First-principles data

face-centered cubic Ag(111) contact to hexagonal K3As(0001) / r2SCAN+rVV10 with HSE06 band edges (remark: this method failed a lab check: a barrier's change between two metals on one substrate) / electron Schottky barrier -0.267 eV / hole Schottky barrier 0.996 eV
film of face-centered cubic Ag(111) on trigonal Sb2Te(0001) / r2SCAN+rVV10 / ideal work of separation 1.00 J m-2 / minimum distance across the interface d_min 2.70 angstrom / CPD 0.176 eV
RhTi/a-ZrO2 / r2SCAN with HSE06 band edges (remark: a learned potential made the glass; doubtful) / hole Schottky barrier 3.89 eV
hexagonal BeO(10-10)/high-temperature BaSiO3(001) interface / r2SCAN+rVV10 with HSE06 band edges / valence-band offset (BeO minus BaSiO3) -0.286 eV / conduction-band offset (BeO minus BaSiO3) 2.85 eV
film of hexagonal MoP(10-10) on orthorhombic CrB(010) / r2SCAN+rVV10 / ideal work of separation 4.04 J m-2 / minimum distance across the interface d_min 2.19 angstrom / CPD 1.17 eV
film of α-Al(110) on orthorhombic HfTe5(010) / r2SCAN+rVV10 / ideal work of separation 0.452 J m-2 / minimum distance across the interface d_min 2.69 angstrom / CPD -0.426 eV
film of 1T-PtTe2(0001) on orthorhombic Bi2O2S(021) / r2SCAN+rVV10 (remark: this method failed a lab check: work of separation) / ideal work of separation 0.318 J m-2
TiNBr/CdPSe3 bilayer / r2SCAN+rVV10 with HSE06 band edges (remark: this method failed a lab check: barrier for holes) / valence-band offset (CdPSe3 minus TiNBr) 0.706 eV
film of tetragonal Ba4Sb2O(001) on hexagonal BN(0001) / r2SCAN+rVV10 / ideal work of separation 0.325 J m-2 / minimum distance across the interface d_min 3.35 angstrom / interfacial dipole 0.405 eV
face-centered cubic Pt(111) contact to trigonal AlPO4(0001) / r2SCAN+rVV10 with HSE06 band edges (remark: this method failed a lab check: a barrier's change between two metals on one substrate) / electron Schottky barrier 3.73 eV / hole Schottky barrier 4.11 eV
Ga0.4375Al0.5625N/AlN interface on a (0001) AlN substrate / HSE06 + spin-orbit coupling (remark: this method failed a lab check: barrier for holes) / valence-band offset (Ga0.4375Al0.5625N minus AlN) 0.361 eV
Pd2Si/BeTe(110) stack / r²SCAN / interfacial energy 1.21 J m-2